DFT-r2SCAN gives AuY₂Si (Amm2) a wavelength (dip in reflectance) of 690 nm and a reflectance (dip in reflectance) of 47 %.
DFT-r2SCAN predicts that Co₂Fe₃ (R3̄m) has a wavelength (dip in reflectance) of 530 nm and a reflectance (dip in reflectance) of 48 %.